Calculated properties

thermal ALD of NiSi on Ni/Si-terminated NiSi(111) from Ni(dmap)2, then SiH3CH3, doses: 10 Pa for 2 s then 100 Pa for 10 s, with 5 s purges, dmap: 1-dimethylamino-2-propoxide by a mean-field microkinetic model on r2SCAN+rVV10//rev-vdW-DF2 (worse than guessing on published processes) (remark: this model missed its lab check; the precursor already loosens a ligand as it lands; the model has no sink for the precursor's carbon, so any that stays limits growth; saturation is unsure, as dense layers rebuild the surface; no growth of NiSi, with solid C favoured; that may be false, as this functional puts deposition too far uphill) → net Ni deposition per ALD cycle at 200 °C 0.0076 atoms/nm², net Ni deposition per ALD cycle at 300 °C 0.0075 atoms/nm², net Si deposition per ALD cycle at 300 °C 0.00 atoms/nm²